Simulation summary

Within r2SCAN+rVV10, hexagonal GaN(10-10) with a PtS2(0001) overlayer is found to have a work of separation of 0.49 J m⁻², a minimum atom–atom distance between film and substrate of 1.82 Å and a dipole potential step across the interface of 1.08 eV.

Within r2SCAN+rVV10, a film of Sb(0001) on La2O3(0001) (remark: this method failed a lab check: a work of adhesion's change between two substrates) is found to have a work of separation of 0.32 J m⁻², an adhesion energy W_ad (capped at twice the metal's surface energy) of 0.32 J m⁻² and a Young's contact angle of 85 deg.

R-3c Ga2O3(0001) on Fm-3m Mg2Si(111) was studied in r2SCAN+rVV10 with HSE06 band edges, where its valence band lineup (film measured from the substrate) equals -4.11 eV and its conduction band lineup (film measured from the substrate) equals -0.02 eV.

Within r2SCAN+rVV10, InNbO4(010) with a Zr(10-10) overlayer is found to have a minimum atom–atom distance between film and substrate of 2.04 Å and a dipole potential step across the interface of -0.06 eV.